compound; symmetry; case; method; remark; work function [eV]
PdAgSn2; -; (11-20) film, about 10 Å thick, with Ga for the outermost Sn; r²SCAN; -; 4.2
Ta2CrSe6; C2/m; sheet, 2 layers; MGGAC; -; 5.2
Hf5RuRh4; -; (110) film, about 9 Å thick, with Co for the outermost Rh; GGA-PBEsol; -; 4.0
Rb2ZnGe; Cmcm; (010) surface, 15.7 Å film; GGA-PBEsol; -; 2.5
Ru2Co2NiSi10; -; (110) film, about 9 Å thick (on the ordered crystal's own axes); r²SCAN; -; 4.9
Sc3Zr; P63/mmc; (0001)-oriented surface, 10.1 Å film; r2SCAN+D3(BJ)-ATM; -; 3.7
RhPt4; I4/m; (110)-oriented surface, 8.7 Å film; r²SCAN; -; 5.4
Y2NO; R-3m; (11-20) surface, 10.2 Å film; GGA-PBEsol; -; 3.0
Ti3Ni3Ge2Si; P-62m; (10-10)-oriented surface, 5.3 Å film; GGA-PBEsol; -; 3.8
Zr4CuGa; P4/mcc; (101)-oriented surface, 4.1 Å film; r²SCAN; -; 3.6
Ta2Mo5; R-3m; (0001)-oriented surface, 6.4 Å film; HSEsol+SOC; -; 4.1
Fe8Ir; I4/mmm; (100) surface, 8.5 Å film; r²SCAN; -; 3.8
Ti3Cu; P4/mmm; (110)-oriented surface, 6.1 Å film; r2SCAN+rVV10; -; 4.1
VCo3; -; (0001) film, about 14 Å thick, with Ru for the outermost Co; optB88-vdW; -; 5.2
AgIn5Sb; I4mm; (100) surface, 8.2 Å film; HSE12s; doubtful: the cells may differ in a second way, such as a distortion that only some of them made, so their differences needn't come from the stated change; 4.1
Sr3Au4Al2; C2/m; (010)-oriented surface, 4.6 Å film; HSE; -; 3.1
Ca2YGa6; P6/mmm; (10-10)-oriented surface, 12.7 Å film; GGA-PBEsol; -; 4.1
mitrofanovite Pt3Te4; R-3m; (11-20)-oriented surface, 8.0 Å film; GGA-PBEsol; -; 4.8
Mg2B; C2/m; (010)-oriented surface, 9.4 Å film; r²SCAN; -; 3.8
tin(II) oxide; -; substitutional nitrogen on the oxygen site in a sheet, 12.5% N; r²SCAN; -; 5.2
PdCu2; I4/mmm; (001)-oriented surface, 13.4 Å film; TM; -; 4.5
CoRe2O8; P-3m1; sheet, 1 layer; LDA; -; 6.8
Ir5Al6; Immm; (001)-oriented surface, 12.7 Å film; GGA-PBEsol; -; 4.8
SrCuGaSi2; I-4m2; (100)-oriented surface, 8.5 Å film; GGA-PBEsol; -; 3.7